Calculated properties

We ran r2SCAN meta-GGA on a Ga atom (bonded to 4 O; 2.23 Å from the defect) at interstitial H (charge +1; as a hydroxyl; nearest metals Ga at 2.2 Å, Ga at 2.4 Å, Ga at 2.6 Å, Ga at 3.1 Å and Zn at 3.3 Å) in a-GaZnO (Ga:Zn = 2:1) (remark: not checked against measurements; a learned potential made the glass; without the cell's charged background, about 0.2 eV higher per unit of positive charge; with the core hole its sign may differ) and found that its Ga 1s XPS binding energy shift (initial-state approximation) referenced to the mean of all Ga sites in the defect-free film is 0.04 eV and its Ga 1s binding energy shift without final-state effects, relative to the same atom in the absence of the defect is 0.24 eV. We ran r2SCAN meta-GGA on a Ga atom (bonded to 4 O; to 5 O without the defect; 3.23 Å from the defect) at interstitial H (charge -1; as H on metal; nearest metals Ga at 1.7 Å, Zn at 1.9 Å, Ga at 2.5 Å, Ga at 2.6 Å and Ga at 3.2 Å) in amorphous In-Ga-Zn oxide (In:Ga:Zn = 1:4:1) (remark: not checked against measurements; a learned potential made the glass; usually not the lowest form at this charge; without the cell's charged background, about 0.2 eV higher per unit of positive charge; with the core hole its sign may differ) and found that its Ga 1s XPS binding energy shift (initial-state approximation) referenced to the mean of all Ga sites in the defect-free film is 0.11 eV and its Ga 1s binding energy shift without final-state effects, relative to the same atom in the absence of the defect is 0.13 eV. When a Ga atom (bonded to 4 O; 3.01 Å from the defect) at interstitial H (charge -1; as H on metal; nearest metals Ga at 1.6 Å, Ga at 2.3 Å, Ga at 2.5 Å, Ga at 2.7 Å and Ga at 3.0 Å) in amorphous indium gallium zinc oxide with an atomic ratio of In:Ga:Zn = 2:3:1 is calculated with r2SCAN meta-GGA (remark: not checked against measurements; a learned potential made the glass; usually not the lowest form at this charge; without the cell's charged background, about 0.2 eV higher per unit of positive charge; with the core hole its sign may differ), the Ga 1s XPS binding energy shift (initial-state approximation) referenced to the mean of all Ga sites in the defect-free film is 0.16 eV and the Ga 1s binding energy shift without final-state effects, relative to the same atom in the absence of the defect is -0.10 eV. When a Ga atom (bonded to 5 O; 3.65 Å from the defect) at an O vacancy (charge 0; the missing O was bonded to 3 Ga and 1 Zn; nearest metals Ga at 1.6 Å, Ga at 1.8 Å, Ga at 2.1 Å, Zn at 2.7 Å and Ga at 3.5 Å) in a-GaZnO (Ga:Zn = 5:1) is calculated with r2SCAN meta-GGA (remark: not checked against measurements; a learned potential made the glass; with the core hole its sign may differ), the Ga 1s XPS binding energy shift (initial-state approximation) referenced to the mean of all Ga sites in the defect-free film is 0.10 eV and the Ga 1s binding energy shift without final-state effects, relative to the same atom in the absence of the defect is 0.02 eV.